PBEsol on HSE06 geometries run on anatase titania, nearest-neighbor Al_{Ti}–N_{O} pair, charge +1, spin 1/2, about Cs symmetry, nucleus: Ti with 6 O at 1.82 to 2.16 Å, 3.13 Å from the atom with the most spin finished: isotropic hyperfine parameter a for ⁴⁷Ti = 1.29 MHz, ⁴⁷Ti anisotropic hyperfine coupling b (A∥ = a + 2b) = 0.22 MHz, e²qQ/h of ⁴⁷Ti = 27.7 MHz, spin density integrated over the atom's Voronoi cell = 0.008 electrons